Calculated properties

Within DFT (PBEsol), Al_Ni at the (101) twin boundary of MnP-type NiSi (areal solute density 1/1.01 nm⁻²) (remark: not checked against measurements; the solute relaxes over 1 Å off that site) is found to have a solute binding energy at the most stable site relative to a substitutional site in bulk NiSi, negative if bound of -1.71 eV.